First-principles data

Ta on Mo's site in free-standing monolayer 2H-MoSe2; r2SCAN+rVV10; stable charge state at midgap Fermi level: -1 e
4H-carborundum, defect pair of carbon on the silicon site and a silicon vacancy, 4H polytype, charge -3, spin 1/2, on the hexagonal site of Si and the quasi-cubic site of Si, about Cs symmetry, nucleus: Si with 4 C at 1.87 to 1.89 Å, 4.64 Å from the atom with the most spin, mean of 2 alike; r2SCAN on HSE06 geometries; Voronoi spin population of the atom: 0.008 electrons
a-In-Zn-O (cation ratio In:Zn = 2:1), O atom (neighbours Zn at 1.91 Å (which has 5 O), Zn at 1.94 Å (4 O), In at 2.15 Å (4 O); 2.87 Å from the defect) at an O vacancy (charge +1; the missing O was bonded to 3 In; nearest metals In at 1.5 Å, In at 1.9 Å, In at 3.4 Å, Zn at 3.5 Å and In at 3.5 Å); DFT (r2SCAN) (remark: not checked against measurements; a learned potential made the glass; it may ionize in a larger cell; this form is never the stable one in HSE06); A_iso(¹⁷O): -42.1 MHz; principal ¹⁷O HFCC (smallest in magnitude): -31.6 MHz; intermediate-magnitude principal value of the ¹⁷O hyperfine tensor: -32.1 MHz; principal ¹⁷O hyperfine coupling constant of largest magnitude: -62.6 MHz
low-cristobalite SiO2 (101) facet terminated by single silanols at 4.9/nm², surface O atom (bonded to H and Si, and to Hf of the adsorbate; level with the adsorbate-free surface's top heavy atom) beside the adsorbed product of the step Hf-O-H* + AlMe3 → Hf-O-AlMe2* + CH4 (earlier: HfCl4 binds at O-H and loses Cl as HCl, then H2O replaces the grafted group's Cl with OH, releasing HCl (three times)), adsorbed at an areal density of 0.61/nm²; PBEsol ΔSCF on r2SCAN+rVV10 geometries (remark: its lab check passed, but had no case like this; the product may have lower forms); O 1s XPS binding energy referred to the vacuum level of the surface before adsorption and calibrated to a single measured peak: 539.86 eV; E_B(O 1s) − E_B(substrate O 1s): 1.92 eV
Si-terminated CoSi2(111) with one Co atom 3.8 Å below the surface replaced by Ti; rev-vdW-DF2 (remark: this method missed its lab check on pure metals; the thin clean slab is slightly more stable with its upper planes slid; metastable, as the impurity lies lower away from the site); Ti-for-Co substitutional energy E_subst (reference states: pure solid Ti, pure ferromagnetic solid Co): 1.67 eV
surface dissociation step CH3CH2CH2* + * → CH3CHCH2* + H* on Ni/Si-terminated NiSi(111); optB88-vdW//rev-vdW-DF2 (remark: the same calculation in rev-vdW-DF2 missed its lab check; the barrier may be too low, as DFT didn't follow the whole path); forward barrier E_a,fwd, referenced to the adsorbed reactant: 1.44 eV
surface dissociation step CH2* + * → CH* + H* on Hf/N-terminated HfN(100); RPBE//rev-vdW-DF2 (remark: not checked against measurements; the program warned about an electronic state); reaction energy E_rxn, non-interacting separate adsorbates: 0.80 eV
aqueous [Cu(C3H6NO3)(H2O)2], distorted seesaw, singlet, ligand bound by 1 alcohol OH and 1 amine N, protonated at coordinated alcohol O; ligand, in any protonation state: L-serinate; B3LYP-D4/C-PCM with no outer waters (remark: a structure keeps a stray imaginary mode); r(Cu–N_amine): 1.982 Å; bond length from Cu to the ligand's alcohol OH: 2.521 Å; shortest bond distance between copper and an aqua ligand: 2.001 Å; longest Cu–OH2 bond length: 2.344 Å